CoAl4 (space group Cmmm), interstitial F; r2SCAN meta-GGA (remark: with a doubt in its output); single-atom fluorine binding energy in the host: 2.82 eV
Ru2Ge3 (space group Pbcn), interstitial F; r2SCAN meta-GGA (remark: with the framework broken); single-atom fluorine binding energy in the host: -0.23 eV
orthorhombic Sc₅Ni₄Si₆ (space group Immm), fluorine interstitial defect; r2SCAN meta-GGA; single-atom fluorine binding energy in the host: 3.02 eV; change in cell volume induced by one extra fluorine atom: 9.9 Å3; change in the cell's net magnetic moment due to a single fluorine interstitial: 0.00 μB